Computed values

O₂ on the clean (111) face of gold at an applied strain of +3% | PET-MAD (a learned potential) | O2 dissociation barrier 0.00 eV | O2 dissociative adsorption energy -2.03 eV
O₂ on O-covered Ru(0001) (θ_O = 1/4 ML) | BEEF-vdW (VASP) | O2 dissociation barrier 0.00 eV | O2 dissociative adsorption energy -3.88 eV | work function before O2 arrives 5.42 eV